Crystal	System	Theory	Remark	C_Q (e²qQ/h) of ¹⁷O [MHz]
amorphous form of Ga2O3	O atom (bonded to 3 Ga; 3.75 Å from the defect) at an O vacancy holding two H (charge 0; as two H on metals; the missing O was bonded to 3 Ga; nearest metals Ga at 1.6 Å, Ga at 1.8 Å, Ga at 2.7 Å, Ga at 2.8 Å and Ga at 3.4 Å)	HSE06 on r2SCAN geometries	such values missed their lab check; a learned potential made the glass	6.10